compound  space group  case  functional  remark  surface energy [J/m2]
Sc2N (11-20)  R-3m  8.0 Å thick layer  r2SCAN meta-GGA  -  1.78
inverse Heusler Fe2CoSi (110)  -  3.9 Å thick layer  r2SCAN meta-GGA  -  2.24
IrCo4Ni2 (11-20)  R3m  6.3 Å thick layer  MACE-MPA-0 (machine-learned potential)  -  2.39
SrMgGe (001)  Pnma  4.2 Å thick layer  HSE06 hybrid DFT  -  0.62
BaSrCdAs2 (110)  Cmc21  8.7 Å thick layer  HSE06 hybrid DFT  -  0.80
CaSnO3 (110)  Cmcm  12.0 Å thick layer  mBEEF  doubtful: it includes the strain energy of another functional's geometry  1.63
InGeTe3  P21/m  (100) surface, 11.1 Å film  r2SCAN meta-GGA  -  0.07
ScPd7Ge2 (100)  I4/mmm  4.0 Å thick layer  SevenNet-l3i5 (machine-learned potential)  -  1.14